Sc4Al3N7 in R-3m, No. 166 (biaxially strained by -1.5% in the (0001) plane) was studied in GGA-PBEsol, where its calculated bandgap energy equals 0.40 eV.

When unstrained GeO2 (rutile, P42/mnm) is measured, the band gap is 4.68 eV. Within PBEsol+U, germanium dioxide in I41/amd, No. 141 (using the TiO2 cell parameters) is found to have a calculated bandgap energy of 1.36 eV.

When unstrained InN (P63mc) is measured, the band gap is 0.67 eV. Within PBEsol+D3(BJ), hexagonal indium nitride (+1.6% axial strain in the [0001] direction) is found to have a calculated bandgap energy of 0.00 eV.

cesium tin(IV) iodide in Fm-3m, No. 225 (-1% axial strain in the [111] direction) was studied in HSE06@PBE, where its calculated bandgap energy equals 0.94 eV.